DFT results

compound	space group	system	theory	remark	smallest-magnitude principal value of the ⁴³Ca hyperfine tensor [MHz]	⁴³Ca hyperfine tensor eigenvalue of intermediate absolute value [MHz]	largest principal ⁴³Ca hyperfine interaction constant by absolute value [MHz]
m-ZrO2	-	Cl_O-Ca_Zr pair, charge 0, spin 1/2, on the O site with 3 Zr at a mean 2.09 Å, about C1 symmetry, nucleus: Ca with 6 O at 2.17 to 2.44 Å and 1 Cl at 2.59 Å, part of the defect, 2.31 Å from the atom with the most spin	HSE06 hybrid DFT	this charge is never the stable one; the isotropic part lacks core polarization	1.95	2.99	3.14
α-Al2O3	R-3c	Ca on Al's site next to interstitial H, charge +1, spin 1/2, about C1 symmetry, nucleus: Ca with 7 O at 2.08 to 2.89 Å and 1 H at 2.15 Å, part of the defect, 3.99 Å from the atom with the most spin	HSE06 hybrid DFT	the isotropic part lacks core polarization	-10.3	-10.3	-20.3